Computed values

Q: What does r2SCAN+rVV10 give for CaHBr in P4/nmm (orbitals: Br Ca H)?
A: The share of Br s at the bottom of a free layer's empty states is 0.0 %, the share of Br p at the bottom of a free layer's empty states is 0.0 %, the share of Ca s at the bottom of a free layer's empty states is 0.0 %, the share of Ca d at the bottom of a free layer's empty states is 94 % and the share of H s at the bottom of a free layer's empty states is 0.0 %.